RPBE//r2SCAN+rVV10 gives the etch step (*Si)(*SiH)2SiH + HF(g) + HF(g) → (*Si)(*SiH)2SiF + HF(g) + H2(g) (HF replacing H, with a second HF as the proton's relay) on H-covered Si(110) with one adatom bound to each topmost Si (cell area 1.25 nm²) (remark: not checked against measurements) a pre-reaction coadsorption energy of the two molecules (negative values indicate binding) of -0.15 eV, a reaction energy from separated reactants to separated products of -0.85 eV, a reaction energy ΔE_r (free reactants to adsorbed products, desorption excluded) of -0.93 eV and a total desorption energy of the two gaseous products of 0.08 eV.

r2SCAN+rVV10 predicts that the etch step (*O)2SiF2 + HF(g) + H2O(g) → (*O)SiF3 + *OH + H2O(g) (HF breaking the Si-O back bond, with H2O as the proton's relay) on a-SiO2 with 4.1 OH/nm² (initial Si site coordination: 2 F at 1.58/1.58 Å + 2 O at 1.59/1.61 Å, A_cell = 1.45 nm²) (remark: not checked against measurements; one patch of a glass that a learned potential made; one site of one small amorphous model; the reference surface relaxed to a lower form; the surface is metastable, as it has a lower form) has a ΔE_co-ads of the two molecules prior to reaction (negative means binding) of -1.29 eV, a reaction energy from the separated reactants to the separated products of -0.37 eV, an energy of the separated products relative to the separated reactants, at the most favourable site found of -0.53 eV and an energy of the adsorbed products relative to the separated reactants, before desorption of -1.13 eV.

rev-vdW-DF2//r2SCAN+rVV10 gives the etch step (*N)2(*NH)Si(OCH3) + HF(g) + H2O(g) → (*N)2(*NH)SiF + CH3OH(g) + H2O(g) (HF replacing OCH3, with H2O as the proton's relay) on (0001) surface of β-Si3N4 terminated by NH2 (6.0 nm⁻²) and NH (6.0 nm⁻²) (cell area 1.50 nm²) (remark: not checked against measurements) a pre-reaction coadsorption energy of the two molecules (negative values indicate binding) of -1.26 eV, a reaction energy from separated reactants to separated products of -0.45 eV, a reaction energy ΔE_r (free reactants to adsorbed products, desorption excluded) of -1.30 eV and a total desorption energy of the two gaseous products of 0.85 eV.

HSE06-D3(BJ)//r2SCAN+rVV10 with a CCSD(T) cluster correction gives the etch step (*Ge)3GeH + HF(g) + H2O(g) → (*Ge)3GeF + H2(g) + H2O(g) (HF replacing H, with H2O as the proton's relay) on H-covered Ge(111) with one adatom bound to each topmost Ge (cell area 1.25 nm²) (remark: not checked against measurements) a pre-reaction coadsorption energy of the two molecules (negative values indicate binding) of -0.55 eV, a reaction energy from separated reactants to separated products of -0.24 eV, a reaction energy ΔE_r (free reactants to adsorbed products, desorption excluded) of -0.58 eV and a total desorption energy of the two gaseous products of 0.34 eV.

HSE06-D3(BJ)//r2SCAN+rVV10 gives the etch step *Ga + *OH + HF(g) + NH3(g) → *Ga-F + H2O(g) + NH3(g) (HF turning OH into H2O, with NH3 as the proton's relay, with its F going to Ga) on a-InGaZnO4 with 6.9 OH/nm² (1.16 nm² supercell) (remark: not checked against measurements; one patch of a glass that a learned potential made; the surface is metastable, as it has a lower form) a ΔE_co-ads of the two molecules prior to reaction (negative means binding) of -1.47 eV, a reaction energy from the separated reactants to the separated products of -0.34 eV and an energy of the separated products relative to the separated reactants, at the most favourable site found of -0.36 eV.

HSE06-D3(BJ)//r2SCAN+rVV10 gives the etch step (*Ge)2(*GeH)Si(OH) + H2O(g) + H2O(g) → (*Ge)2Si(OH)2 + *GeH2 + H2O(g) (H2O breaking the Si-Ge dimer bond, with a second H2O as the proton's relay) on H-terminated Si0.5Ge0.5(100)-(2×1) with one H per dimer atom (1.22 nm² slab cell, reaction at the Si with starting bonds of 1.66 Å to O and 2.39, 2.39 and 2.46 Å to Ge, of which the 2.46 Å one is cleaved) (remark: not checked against measurements; one random arrangement of the alloy) a pre-reaction coadsorption energy of the two molecules (negative values indicate binding) of -0.87 eV, a reaction energy from separated reactants to separated products of -0.87 eV, a ΔE on going from isolated reactants to isolated products at the preferred site among those tested of -0.92 eV, a reaction energy ΔE_r (free reactants to adsorbed products, desorption excluded) of -1.08 eV and a desorption energy of the gas-phase product of 0.21 eV.